- the reaction cyclo[C(CHCH3)CHCHCHCHCH]* → cyclo[C(CHCH2)CHCHCHCHCH]* + H* on Mo(321): rev-vdW-DF2 (remark: not checked against measurements) reaction energy at infinite separation of the adsorbed species -0.49 eV
- clean (0001) facet of Ru, reaction [CH3S]* + HfCp(NMe2)3 → NMe2* + [CH3S]Hf(C5H5)(NMe2)2 (HfCp(NMe2)3 = (cyclopentadienyl)tris(dimethylamido)hafnium) at a full inhibitor layer of methanethiol (bound by MeSH → CH3S* + ½ H2; 6.3 per nm²), less one molecule per cell,, surface cell area 1.57 nm²: optB88-vdW//r²SCAN+rVV10 (remark: not checked against measurements; the separated products may be too high) reaction energy from the separated reactants to the separated products 1.13 eV
- dehydrated a-SiO<sub>2</sub> (1.4 free OH nm⁻², strained and exposed Si), reaction PH3 → PH2* + H* (with the H going to the surface's O, opening one of the surface's Si-O bonds), surface cell area 1.45 nm²: r²SCAN+rVV10 (remark: not checked against measurements; one patch of a glass that a learned potential made; the slab has a lower form) energy change of reaction from isolated reactants to adsorbed products -1.18 eV